Computed values

TiMo5Al2C4 [P3m1] by DFT (PBEsol) -> softest optical mode frequency at q = 0 (negative if unstable) 58.36 cm⁻¹
Pd2Ti [#139], ε_[001] = -2%, uniaxial by SOGGA11 (remark: without LO-TO splitting) -> highest-frequency Γ mode without LO–TO splitting 200 cm⁻¹
GaAuPd4P [#123] by hybrid DFT (HSE06) -> calculated band gap Eg 0.00 eV
VWTiC3 [#156], (10-10) in-plane biaxial strain of +1%, no out-of-plane cell relaxation by OFR2 -> electronic density of states near the Fermi level (within about 0.2 eV) 0.501 states/eV per atom